First-principles data

## Nb2MgK2O4F6 (space group Fmm2)
r2SCAN+rVV10 results
ρ_calc: 4.10 g/cc
energy relative to the most stable decomposition products: 50 meV atom⁻¹
crystal binding energy relative to isolated atoms: 5.52 eV per atom

## GaV2Ti2C3 (space group P63/mmc), neutral missing C atom
DFT-r2SCAN results
M_tot(with vacancy) − M_tot(pristine): 0.00 μB

## ZnHgSeS (space group R3m)
r2SCAN+rVV10 results
bulk modulus B: 65 GPa

## 2H-VTe2 (space group P63/mmc)
r2SCAN+rVV10 results
bulk modulus B: 34 GPa